Computed values

1. Hg$_{4}$ZnAs$_{2}$Br$_{4}$ (space group No. 82): r²SCAN+rVV10 bulk modulus B 21 GPa